ScRhCu$_{2}$ in P4/mmm / TM (remark: doubtful) / mean magnitude of the group velocity on the Fermi surface: 4.699 10⁵ m/s
Cd$_{2}$MgHg$_{2}$ZnS$_{6}$ in Cm, under biaxial strain of -3% in the (001) plane / PET-OMAD-S (machine-learned potential) / energy relative to the unstrained structure: 10.11 meV/atom / average in-plane stress (σ$_{xx}$ + σ$_{yy}$)/2 (tensile > 0): -2.318 GPa